Calculated properties

Formula, System, Method, Remark, Result
non-crystalline HfO₂ with 6.7 surface OH groups per square nanometer, "reaction [C4H10O3P]H* + Ru(EtCp)2 → [C4H10O3P]Ru(EtCp)* + EtCpH (Ru(EtCp)2 = bis(ethylcyclopentadienyl)ruthenium) at a full inhibitor layer of butylphosphonic acid (bound by BuPO3H2 + OH* → PC4H10O3* + H2O; 3.3 per nm²), at a gas pressure of 10 Pa, in a 1.19 nm² simulation cell", transition-state theory on ωB97M-V//r2SCAN+rVV10, "not checked against measurements; from a constrained structure, not a true saddle; one patch of a glass that a learned potential made; with estimated vibrations", "Arrhenius activation energy E_a with the adsorbed state as initial state, T = 250 °C 2.95 eV; log10 of the first-order rate constant for reaction of the adsorbed species, in s⁻¹, at 250 °C -16.0; log10 of the back-reaction rate constant in s⁻¹ at 250 °C 2.1; log10 γ (γ = reaction probability per collision) at 250 °C -26.3"
clean ruthenium (0001) surface, "reaction Ru(EtCp)2 → C14H17Ru* + H* (by C-H scission; Ru(EtCp)2 = bis(ethylcyclopentadienyl)ruthenium) at a full inhibitor layer of benzotriazole (bound by benzotriazole → C6H5N3*; 1.9 per nm²), at a gas pressure of 10 Pa, in a 1.57 nm² simulation cell", transition-state theory on rev-vdW-DF2//r2SCAN+rVV10, not checked against measurements; with estimated vibrations, "Arrhenius activation energy E_a with the adsorbed state as initial state, T = 250 °C 0.26 eV; log10 of the first-order rate constant for reaction of the adsorbed species, in s⁻¹, at 250 °C 10.4; log10 of the back-reaction rate constant in s⁻¹ at 250 °C 9.2; log10 γ (γ = reaction probability per collision) at 250 °C -0.2"
amorphous SiO2 with 4.1 OH per nm², "reaction O-H* + Ru(EtCp)(dmpd) → O-Ru(EtCp)* + Hdmpd (Ru(EtCp)(dmpd) = (2,4-dimethylpentadienyl)(ethylcyclopentadienyl)ruthenium), 1.45 nm² cell, gas at 10 Pa", transition-state theory on ωB97M-V//r2SCAN+rVV10, "r2SCAN+rVV10 missed its lab check on sticking probabilities; an approximate top, which may be no true saddle; one patch of a glass that a learned potential made; the slab has a lower form", "Arrhenius activation energy E_a with the adsorbed state as initial state, T = 250 °C 0.74 eV; log10 of the first-order rate constant for reaction of the adsorbed species, in s⁻¹, at 250 °C 5.5; log10 of the back-reaction rate constant in s⁻¹ at 250 °C 8.7; log10(r_fwd / s⁻¹) per site at 250 °C, reverse reaction neglected 2.9"
"amorphous Si₃N₄ film surface with NH₂ and NH site densities of 4.3 and 4.3 nm⁻², respectively", "reaction Ru(chd)(CO)3 → RuC9H8O3(NH2)* (in which the surface's Si-N bond parts, with what it took from the surface in brackets; Ru(chd)(CO)3 = tricarbonyl(1,3-cyclohexadiene)ruthenium) at a full inhibitor layer of acetic acid (bound by AcOH + NH2* → C2H3O2* + NH3; 4.3 per nm²), less one molecule per cell,, at a gas pressure of 10 Pa, in a 1.16 nm² simulation cell", transition-state theory on r2SCAN+rVV10, not checked against measurements; its edge-sharing tetrahedra may be unusually reactive; one patch of a glass that a learned potential made; the slab has a lower form; with estimated vibrations, "Arrhenius activation energy E_a with the adsorbed state as initial state, T = 250 °C 1.37 eV; log10(ν / s⁻¹) of the reaction out of the adsorbed state at 250 °C 10.9; log10 of the first-order rate constant for reaction of the adsorbed species, in s⁻¹, at 250 °C -2.3; log10 of the back-reaction rate constant in s⁻¹ at 250 °C -1.8; log10(r_fwd / s⁻¹) per site at 250 °C, reverse reaction neglected -9.6"
clean tungsten (110) surface, "reaction C5H13O2Si* + H2 → C5H14O2Si + H* at a full inhibitor layer of trimethoxy(propyl)silane (bound by Si(nPr)(OMe)3 → SiC5H13O2* + CH2O* + ½ H2; 2.0 per nm²), at a gas pressure of 10 Pa, in a 1.48 nm² simulation cell", transition-state theory on optB88-vdW//r2SCAN+rVV10, r2SCAN+rVV10 missed its lab check on layers' densities and losses; a higher saddle may lie on the way; the reference surface relaxed to a lower form, "Arrhenius activation energy E_a with the adsorbed state as initial state, T = 250 °C 0.10 eV; log10 of the first-order rate constant for reaction of the adsorbed species, in s⁻¹, at 250 °C 7.5; log10 of the back-reaction rate constant in s⁻¹ at 250 °C 12.5; log10 γ (γ = reaction probability per collision) at 250 °C -7.7"
amorphous Al2O3 with 7.2 OH per nm², "reaction O-H* + SiMe2(tBu)(NMe2) → O-SiMe2(tBu)* + HNMe2 (SiMe2(tBu)(NMe2) = (tert-butyl)(dimethylamino)dimethylsilane), 1.11 nm² cell, gas at 10 Pa", transition-state theory on optB88-vdW//r2SCAN+rVV10, r2SCAN+rVV10 missed its lab check on sticking probabilities; one patch of a glass that a learned potential made; the saddle may be that of another motion; the slab has a lower form, "Arrhenius activation energy E_a with the adsorbed state as initial state, T = 250 °C 1.30 eV; log10 of the first-order rate constant for reaction of the adsorbed species, in s⁻¹, at 250 °C -1.5; log10 of the back-reaction rate constant in s⁻¹ at 250 °C -5.5; log10 γ (γ = reaction probability per collision) at 250 °C -9.4"
"TiN (100), bare", "reaction Hhfac → hfac* + H* (by O-H scission, with the H going to the surface's N; Hhfac = hexafluoroacetylacetone (enol)), at a gas pressure of 10 Pa, in a 1.16 nm² simulation cell", transition-state theory on optB88-vdW//r2SCAN+rVV10, r2SCAN+rVV10 missed its lab check on sticking probabilities, "Arrhenius activation energy E_a with the adsorbed state as initial state, T = 250 °C 0.63 eV; log10 of the first-order rate constant for reaction of the adsorbed species, in s⁻¹, at 250 °C 5.8; log10 of the back-reaction rate constant in s⁻¹ at 250 °C 10.7; log10(r_fwd / s⁻¹) per site at 250 °C, reverse reaction neglected 4.2"